First-principles data

HSE06 predicts that interstitial selenium (Seᵢ) in As₂S₂Se (space group No. 14) (remark: further charges may be stable) has a (2+/0) level relative to the valence band maximum of 0.21 eV and a (2+/0) level's depth below the conduction band minimum of 1.58 eV.